{"formula": "MgO", "case": "sheet", "xc": "DFT-PBEsol", "E_vac − E_CBM [eV]": 1.67}
{"formula": "TiSnTeSSe2", "case": "freestanding sheet, +2% in-plane biaxial strain", "xc": "rSCAN", "E_vac − E_CBM [eV]": 5.75}
{"formula": "Mo3S5Te", "case": "freestanding sheet", "xc": "DFT-HSE06", "remark": "doubtful", "E_vac − E_CBM [eV]": 3.42}
{"formula": "PbO", "case": "freestanding sheet", "xc": "DFT-r2SCAN", "E_vac − E_CBM [eV]": 1.83}
{"formula": "Al3TeSeS", "case": "freestanding sheet", "xc": "DFT-r2SCAN", "E_vac − E_CBM [eV]": 3.75}
{"formula": "Zr3S2Se4", "case": "freestanding sheet", "xc": "DFT-PBE", "E_vac − E_CBM [eV]": 5.12}
{"formula": "AlB3N2P2", "case": "freestanding sheet", "xc": "DFT-PBE", "E_vac − E_CBM [eV]": 3.63}
{"formula": "SnGeBi4Te8", "case": "freestanding sheet", "xc": "DFT-HSE06", "remark": "doubtful", "E_vac − E_CBM [eV]": 5.04}
{"formula": "CaH4MgO4", "case": "freestanding sheet, keeping the CaH4CdO4 lattice", "xc": "DFT-PBE", "E_vac − E_CBM [eV]": 1.36}
{"formula": "PtO2", "case": "freestanding sheet", "xc": "revPBE", "E_vac − E_CBM [eV]": 5.44}
{"formula": "GeSnS2Se2", "case": "freestanding sheet, uniaxial Δa/a0 = -1.2%, with a the shortest lattice vector", "xc": "DFT (LDA)", "E_vac − E_CBM [eV]": 5.82}
{"formula": "SnZnS2", "case": "freestanding sheet", "xc": "DFT-PBEsol", "remark": "doubtful", "E_vac − E_CBM [eV]": 4.43}
{"formula": "SnSSe", "case": "freestanding sheet", "xc": "DFT-r2SCAN", "remark": "doubtful", "E_vac − E_CBM [eV]": 5.67}
{"formula": "Ti2N2ClBr", "case": "freestanding sheet", "xc": "DFT-HSE06", "remark": "doubtful", "E_vac − E_CBM [eV]": 5.48}
{"formula": "H3OCl", "case": "freestanding sheet", "xc": "DFT-HSE06", "E_vac − E_CBM [eV]": 1.75}
{"formula": "HfSSe", "case": "freestanding sheet", "xc": "DFT-PBEsol", "E_vac − E_CBM [eV]": 5.06}
{"formula": "GeBrI", "case": "sheet", "xc": "DFT-r2SCAN", "remark": "doubtful", "E_vac − E_CBM [eV]": 4.06}
{"formula": "SnMgO2", "case": "freestanding sheet, uniaxial Δa/a0 = +1.5%, with a the shortest lattice vector", "xc": "PBE+D3", "remark": "doubtful", "E_vac − E_CBM [eV]": 0.82}
{"formula": "In6Se5S", "case": "freestanding sheet, +2.4% in-plane biaxial strain", "xc": "HSE06@PBE", "remark": "doubtful", "E_vac − E_CBM [eV]": 4.40}
{"formula": "CdSe", "case": "freestanding sheet", "xc": "DFT-PBEsol", "E_vac − E_CBM [eV]": 4.70}
{"formula": "SnSe2", "case": "freestanding sheet", "xc": "DFT-PBE", "E_vac − E_CBM [eV]": 5.48}
{"formula": "ordered In0.5Ga0.5S", "case": "freestanding sheet, keeping the InGaSe2 lattice", "xc": "DFT-PBEsol", "remark": "doubtful", "E_vac − E_CBM [eV]": 4.85}
{"formula": "ordered InTe0.5Se0.5", "case": "freestanding sheet, -1% in-plane biaxial strain", "xc": "DFT (LDA)", "E_vac − E_CBM [eV]": 4.06}
{"formula": "Bi2SeS2", "case": "freestanding sheet", "xc": "DFT-PBEsol", "E_vac − E_CBM [eV]": 3.98}
{"formula": "GeS2", "case": "freestanding sheet, in-plane uniaxial ε = +3%, ⊥ shortest lattice translation, other dimensions kept constant", "xc": "DFT-PBEsol", "E_vac − E_CBM [eV]": 4.50}
{"formula": "HfSTe", "case": "freestanding sheet, +2.25% in-plane biaxial strain", "xc": "HSE06@PBE", "remark": "doubtful", "E_vac − E_CBM [eV]": 4.90}
{"formula": "GeSb2Se4", "case": "freestanding sheet, -1.5% in-plane biaxial strain", "xc": "rev-vdW-DF2", "remark": "doubtful", "E_vac − E_CBM [eV]": 5.47}
{"formula": "ZnBi2Te4", "case": "freestanding sheet, +3.6% in-plane biaxial strain", "xc": "revPBE", "E_vac − E_CBM [eV]": 4.74}
{"formula": "Bi3SbTe6", "case": "freestanding sheet, uniaxial Δa/a0 = +1.2%, with a the shortest lattice vector", "xc": "DFT-PBE", "E_vac − E_CBM [eV]": 4.53}
{"formula": "In5GaSe6", "case": "freestanding sheet", "xc": "rVV10", "remark": "doubtful", "E_vac − E_CBM [eV]": 4.70}
{"formula": "ordered In0.5Ga0.5Se", "case": "freestanding sheet, +0.75% in-plane biaxial strain", "xc": "LAK", "remark": "doubtful", "E_vac − E_CBM [eV]": 4.50}
{"formula": "HfSnS4", "case": "freestanding sheet, uniaxial Δa/a0 = +1.5%, with a the shortest lattice vector", "xc": "DFT (LDA)", "E_vac − E_CBM [eV]": 6.45}